{"compound": "hydroxylated m-ZrO₂(001) with 7.5 bridging OH/nm²", "system": "band of the symmetric Zr-O stretch of OH bonded to Hf and two Zr (one mode per cell) at the reacting site after the step O-H* + HfCl4 → O-HfCl3* + HCl, 1.1 nm² cell", "method": "GGA-PBEsol", "remark": "such values missed their lab check in r2SCAN+rVV10; the product may have lower forms; less sure, as it couples to atoms that were held", "harmonic frequency ω [cm⁻¹]": 395}
{"compound": "amorphous Ta₂O₅ surface with OH at an areal density of 4.7 nm⁻²", "system": "N atom (in C4H14N2OZr; bonded to H, 2 C and Zr; donating an H bond to O) of the adsorbed product of the step O-Zr(NMe2)3* + H2O → O-Zr(NMe2)2(OH)* + HNMe2 (earlier: Zr(NMe2)4 binds at O-H and loses NMe2 as HNMe2), coverage 0.79 per nm²", "method": "r2SCAN ΔSCF on r2SCAN+rVV10 geometries", "remark": "its lab check passed, but had no case like this; one small patch, and a learned potential made the glass; the surface is metastable, as it has a lower form; one NMe2 had taken a further hydrogen beforehand, which the equation doesn't show; the product may have lower forms", "N 1s core ionization energy (relative to the vacuum level of the surface with no adsorbate, calibrated using one experimental peak) [eV]": 404.72}
{"compound": "amorphous phase of As₂Se₃", "system": "reaction As-As + HF → As-F + H-As of one molecule with one As-As bond, at one 2.55 Å bond picked for a low transition state, with the attacked As bonded to 2 Se and 1 As, and the leaving As to 2 Se and 1 As at angles of 101° and 103° to the bond", "method": "r2SCAN+rVV10", "remark": "not checked against measurements; a learned potential made the glass", "E(pre-reaction complex) − E(empty glass) − E(free molecule) [eV]": -0.46}
{"compound": "alpha-quartz silica", "space_group": "P3₂21", "system": "Ag-for-Si substitution, charge +1, spin 1, about C1 symmetry, nucleus: O with 1 Si at 1.63 Å and 1 Ag at 1.89 Å, 2.88 Å from the atom with the most spin", "method": "DD-PBE0 on HSE06 geometries", "remark": "a lower, rearranged state exists; may be spin-contaminated", "isotropic ¹⁷O HFCC [MHz]": 11.1, "electron–nuclear dipolar coupling constant T for ¹⁷O (A∥ = A_iso + 2T) [MHz]": 34.8, "¹⁷O CQ [MHz]": -10.3, "∫(ρ↑ − ρ↓) dV over the atom's Voronoi cell [electrons]": -0.411}
{"compound": "adsorbate-free In₂O₃(111) in the bixbyite structure", "system": "F atom (in F5Mo; bonded to Mo; one of 2 alike) of reacted MoF6 (split into F5MoO (with O from the slab, on In) and F (on In)), coverage 0.56 per nm²", "method": "HSE06 ΔSCF on r2SCAN+rVV10 geometries", "remark": "not checked against measurements; other products may be lower; less sure, as electrons probably drifted into a level that the hole pulls down", "F 1s binding energy minus that of F bonded to Mo in gaseous MoF₆ [eV]": -1.98}
{"compound": "Ta5N6", "space_group": "P63/mcm", "system": "interstitial Ge", "method": "r²SCAN", "remark": "not checked against measurements; the ideal crystal is unstable in this method", "Ge defect formation energy (reference: elemental bulk Ge) [eV]": 4.90}
{"compound": "the aqueous cleavage of the Si-O bond of Si(CH3)2(OH)-OSi(OH)3 (a cluster model of a low-k organosilicate) by HF with H3O⁺", "system": "3 further explicit waters, etchant at 1 mol/L, its parts already together, direct path with no adduct", "method": "ωB97M-V/C-PCM//B3LYP-D4", "remark": "this method missed its lab check", "free energy of the pre-reaction complex with respect to the isolated reactants at 25 °C [kJ/mol]": 11.5}
{"compound": "α-alumina", "system": "defect pair of an O vacancy and an Y-for-Al substitution, charge -1, spin 1/2, about C1 symmetry, nucleus: Al with 5 O at 1.88 to 2.07 Å, 2.87 Å from the atom with the most spin", "method": "r2SCAN on HSE06 geometries", "²⁷Al quadrupolar coupling constant [MHz]": -11.5, "∫(ρ↑ − ρ↓) dV over the atom's Voronoi cell [electrons]": 0.161}
{"compound": "Fe diffusion along the Σ7 (321)[-111] symmetric tilt grain boundary in fcc Al", "method": "RPBE", "remark": "the same calculation in r2SCAN missed its lab check", "Em(Fe_i) along [1̄11], interstitial or interstitialcy [eV]": 1.26, "Em(Fe_i) along [14̄5], interstitial or interstitialcy [eV]": 1.26}
{"compound": "dissociative electron ionisation of an isolated Mn(CF₃)(CO)₄ molecule into Mn(CO)₄⁺, neutral CF₃ and 2 outgoing electrons", "method": "PBE0-D3(BJ)//ωB97X-D3(BJ)", "remark": "not checked against measurements; a ground state's spin is unsure", "thermochemical threshold at 0 K [eV]": 9.51}
{"compound": "diffusion of the pair of substitutional Co and a vacancy on Si sites in bulk C11b MoSi2", "method": "RPBE", "remark": "not checked against measurements", "Em [eV]": 0.57}
{"compound": "gas-phase dissociative ionization e⁻ + Al(NMe2)2 → Al(NMe2) + NMe2⁺ (rearranged) + 2 e⁻", "method": "CCSD(T)//ωB97X-D3(BJ)", "remark": "not checked against measurements", "thermochemical threshold at 0 K [eV]": 7.75}
{"compound": "bare monoclinic HfO2(-111)", "system": "I atom (bonded to Hf of the surface; accepting an H bond from O) of reacted HI (split into I (on Hf) and H (on O)), coverage 0.76 per nm²", "method": "PBEsol ΔSCF on r2SCAN+rVV10 geometries", "remark": "not checked against measurements; other products may be lower", "I 3d5/2 binding energy minus that of I bonded to H in gaseous HI [eV]": -3.33}
{"compound": "reaction SiH3CH3* → CH3* + SiH3* on Si-terminated PtSi(011) (axes b < a < c) precovered with 3.8 CH3 per nm²", "system": "1.58 nm² cell", "method": "r2SCAN+rVV10//rev-vdW-DF2", "remark": "not checked against measurements", "ΔEr (each adsorbed species calculated separately) [eV]": -1.52}
{"compound": "germanium", "space_group": "Fd3̄m", "system": "Al substituting for Ge at the 90° Shockley partial, Burgers vector 1/6⟨112⟩, line along ⟨110⟩, glide plane (111), core structure: glide set, with the single-period reconstruction, one defect per 16.1 Å of line", "method": "r²SCAN", "remark": "this method missed its lab check in Si", "defect–dislocation binding energy for q = -1, positive for attraction [eV]": 0.30}
{"compound": "Co solute at the Rh(111)∥BLG coincidence-lattice interface", "system": "one solute atom per 0.81 nm², matched at 13:16 surface cells, rotated by 13.9°, graphene strained by -1.6% and -1.6%", "method": "rev-vdW-DF2", "remark": "the same calculation in r2SCAN missed its lab check; an idealized interface, with no sites tried inside the graphene", "Rice-Wang cohesion enhancement per segregant atom on the graphene fracture face (negative values indicate embrittlement) [eV]": 4.24}
{"compound": "Pca2₁ Hf₀.₅Zr₀.₅O₂ with Sr on 6.25% and Ta on 12.5% of the cation sites", "system": "stress-free, one quasi-random Hf13Zr13Ta4Sr2O64 cell, uniform polarization reversal through the tetragonal structure", "method": "r²SCAN", "remark": "the same calculation in r2SCAN+rVV10 missed its lab check; real films switch at far lower fields", "theoretical intrinsic coercivity from the steepest slope of the polarization-reversal path, forward [MV/cm]": 8.6, "intrinsic switching field from the maximum slope of the energy path, backward [MV/cm]": 12.8}
{"compound": "F_O in amorphous In-Ga-Zn-O (In:Ga:Zn = 1:2:1)", "method": "DD-PBE0", "remark": "a learned potential made the glass; not checked against measurements; the sites that gave a value needn't be typical", "standard deviation over sites of the Fermi level, counted upwards from the conduction band minimum, at which the ion takes two electrons and parts into a neutral O vacancy and a distant ion (charge +1) [eV]": 0.25}
{"compound": "gaseous TeMe(OSiMe3)", "system": "name: methyl(trimethylsiloxo)tellurium", "method": "ωB97X-D3(BJ)", "Hirshfeld charge of the tellurium atom [e]": 0.22, "Hirshfeld charge of the methyl ligand [e]": -0.01, "trimethylsiloxo ligand Hirshfeld charge [e]": -0.21}
{"compound": "amorphous HfSiO4", "system": "reaction Si-O + HCl → Si-Cl + H-O of one molecule with one Si-O bond, at one 1.57 Å bond picked for a low transition state, with the attacked Si bonded to 4 O, and the leaving O to 1 Si and 1 Hf at an angle of 163° to the bond", "method": "r2SCAN+rVV10", "remark": "a learned potential made the glass", "calculated Γ-point band gap of the cell before the molecule is introduced [eV]": 4.76}
{"compound": "CaF2", "space_group": "Fm-3m", "system": "interstitial F, net spin 1 μB at charge 0 and 0 μB at charge -1", "method": "HISS", "remark": "the carrier changes its orbital on the way; from an extrapolated curve; such barriers missed their lab check, and real ones can be far lower", "classical barrier for hole capture at charge state -1 (configuration-coordinate diagram) [eV]": 0.01}
{"compound": "zirconium carbide", "space_group": "Fm3̄m", "system": "Co-for-C substitution", "method": "r²SCAN", "remark": "not checked against measurements", "Co impurity formation energy, referenced to bulk Co and diamond [eV]": 4.54}
{"compound": "A-lanthanum oxide", "system": "Ge-for-La substitution, net spin 0 μB at charge -1 and 1 μB at charge -2", "method": "r²SCAN", "remark": "one charge is never the lowest (negative U); one vibration describes it poorly; from an extrapolated curve; such values missed their lab check", "dimensionless Huang–Rhys coupling constant S for the defect relaxing in charge state -2 from its charge -1 geometry": 77}
{"compound": "rhombohedral lanthanum aluminate", "system": "Sr-for-La substitution, net spin 1 μB at charge 0 and 0 μB at charge -1", "method": "DD-r2SCAN", "remark": "from an extrapolated curve; such values missed their lab check", "relaxation energy in charge state 0, from the equilibrium geometry of charge state -1 [eV]": 0.88, "dimensionless Huang–Rhys coupling constant S for the defect relaxing in charge state 0 from its charge -1 geometry": 24}